DFT results

[ωB97X-D3(BJ)] the transition state of the gas-phase protolysis Ga(CH3)I2 + HI → GaI3 + CH4, singlet path: abs(ν_imag) = 1102 cm^-1, length of the additional Ga-H bond between the two reactants = 1.89 angstrom, Mayer bond order of the extra gallium–hydrogen bond connecting the two reactant fragments = 0.13, Hirshfeld partial charge summed over the first reactant's atoms = -0.04 e
[DFT (r2SCAN)] amorphous mixed oxide of indium, gallium and zinc in the atomic proportions 1:3:2, Zn atom (neighbours O at 1.97, 2.00 and 2.01 Å; nearest metal Ga at 2.65 Å; 1.93 Å from the defect) at an O vacancy with one H 4.2 Å away (charge 0; as H on metal; the missing O was bonded to 2 In and 1 Ga; the metals nearest to the vacant site are Ga at 1.9 Å, Zn at 1.9 Å, Zn at 2.3 Å, In at 3.1 Å and Ga at 3.8 Å) (remark: not checked against measurements; a learned potential made the glass; the isotropic part lacks core polarization; this form is never the stable one in HSE06): isotropic part of the ⁶⁷Zn hyperfine interaction = 233 MHz, ⁶⁷Zn hyperfine tensor eigenvalue closest to zero = 224 MHz, principal ⁶⁷Zn HFCC (middle in magnitude) = 226 MHz, ⁶⁷Zn hyperfine tensor eigenvalue of greatest magnitude = 249 MHz
[PW6B95-D3(BJ)//ωB97X-D3(BJ)] the gas-phase protolysis TiF4 + CH3C(O)OH → Ti(CH3C(O)O)F3 + HF (remark: the same calculation in ωB97M-V missed its lab check on activation energies; the saddle lies below the separated products): activation enthalpy at 298 K relative to the separated reactants on the singlet surface = 17.5 kJ/mol
[HSE06 on r2SCAN geometries] amorphous mixed oxide of indium, gallium and zinc in the atomic proportions 2:3:1, H atom (of a hydroxyl; nearest O at 0.978 and 2.13 Å; its O has In at 2.23 Å (which has 4 O), In at 2.28 Å (6 O), In at 2.40 Å (6 O)) at an O vacancy holding two H (charge +2; as one H on metal and a hydroxyl; the missing O was bonded to 2 In and 1 Ga; nearest metals Ga at 1.8 Å, In at 2.1 Å, In at 2.5 Å, Ga at 2.9 Å and Zn at 3.1 Å) (remark: such values missed their lab check, which had only other elements; a learned potential made the glass): ²H quadrupole coupling constant C_Q = 0.262 MHz, EFG asymmetry parameter η = 0.04
[DFT (r2SCAN)] monoclinic ZrO2 (P21/c), Cl on O's site next to Nb on Zr's site, in its lowest form at each charge (remark: the supercell may bias an open shell's anisotropy; not checked against measurements): lowest principal value of the elastic dipole tensor for q = -1, EF = E_VBM (positive = expansive) = 0.3 eV, intermediate principal component of the defect elastic dipole in charge state -1, Fermi energy at the valence-band maximum, positive for a defect that expands the host = 7.5 eV, P1 in the -1 charge state for EF = Ev (elastic dipole principal values ordered P1 ≥ P2 ≥ P3, positive for dilatation of the crystal) = 16.6 eV
[TASK] vacancy on the Ga site near the interface of Al2SiO5 and GaN (0001), depth 1.5 Å in GaN, interface 2 = N-polar (000-1) GaN meeting Al2SiO5, 4 N nearest neighbours (remark: one site in one model; shallow levels aren't counted; the defect moves or rebonds away from this site; includes a wider rearrangement of the stack): stable charge state at the VBM of GaN = 3 e, q (EF at GaN CBM) = -3 e
[hybrid DFT (HSE06)] V_O near an interface of Hf0.5Zr0.5O2/SiO2/Si(001), depth 2.6 Å in a-SiO2 from interface 4, the lower face of Si(001), with 2 Si nearest neighbours (remark: one site in one model): total spin moment in charge state +1 = 1 Bohr magnetons, minimum Si–Si distance across the vacancy (q = +1) = 4.92 angstrom, maximum on-site spin moment from Hirshfeld partitioning, on Si, charge state +1 = 0.64 Bohr magnetons
[optB86b-vdW on r2SCAN geometries] AuAl2 (Fm-3m, no. 225), vacancy-mediated migration of cobalt, occupying the Al lattice site, associated with a missing Al atom: Co magnetic moment at the saddle point = 0 Bohr magnetons
[RPBE//rev-vdW-DF2] Al(N(CH3)3)* → Al* + N(CH3)3* on Al-terminated NiAl(100): activation barrier relative to the adsorbed reactant = 0.80 eV
[r2SCAN+rVV10] α-cristobalite SiO2(101) with 4.9 single silanols per nm², Fe atom (in CHFeO2; bonded to 2 O, and to 2 O of the surface) of the adsorbed product of the step O-Fe(C5H5)* + HCOOH → O-Fe(O2CH)* + CpH (earlier: FeCp2 binds at O-H and loses Cp as CpH), coverage 0.61 per nm² (remark: the product may have lower forms): shortest Fe–O bond = 2.02 angstrom, Fe-O bond length (max) = 2.19 angstrom, distance from Fe to the nearest surface O atom = 1.82 angstrom, max. Fe-O bond length (adsorbate-substrate) = 2.13 angstrom, vertical position with respect to the top non-H surface atom prior to adsorption = 0.8 angstrom
[r2SCAN+rVV10] orthorhombic (Pca2_1) Hf0.5Zr0.5O2(001) ferroelectric capacitor with Mo(110) electrodes at zero bias, N = 8 cation planes, ordered solid solution, bcc Mo coherently strained to the film, abrupt single-domain slab, P measured from cubic Fm-3m fluorite, one monolayer of Nb in place of the top electrode's first plane, polarized toward the top interface (remark: not checked against measurements): shift of the top interface's electron barrier from the unmodified interface's = -0.31 eV
[ωB97X-D3(BJ)] the transition state of the gas-phase oxidative addition Mo(EtCp)2 + H2O → MoH(EtCp)2(OH), singlet path: breaking O–H bond length = 1.32 angstrom, Mayer bond order (MBO) of the O–H bond being broken = 0.36, r_Mo–O (forming bond) = 2.22 angstrom, BO_Mayer(Mo–O) of the forming bond = 0.48, r_Mo–H (forming bond) = 1.75 angstrom, BO_Mayer(Mo–H) of the forming bond = 0.51